Calculated properties

## RuCo2Ni2Al5 [Amm2]
PET-OMat-S (machine-learned potential) results
remark: without LO-TO splitting
highest Γ-point phonon frequency: 401 cm^-1

## GaZnRh4Sc2 [P4/mmm, #123], neutral Zn on the Rh site (ZnRh), 32-atom cell, from the pure elements
MS-B86bl results
remark: doubtful: it includes the strain energy of another functional's geometry
E_f: 1.26 eV

## Cu4Au [I4/mmm, #139], (110) surface, 7.7 Å film
OFR2 results
remark: doubtful: it includes the strain energy of another functional's geometry
surface energy σ: 1.50 J/m²
experiment: Cu0.8Au0.2 (alloy): mean surface energy 1.16 J/m² (1123 K)

## CsTlIn2I4 [P2/m], Rb substituting for Cs, 1 in 4
RS-DDH results
calculated largest E_g near the Fermi energy: 3.115 eV
calculated HOMO-LUMO energy gap ΔE_HL: 3.115 eV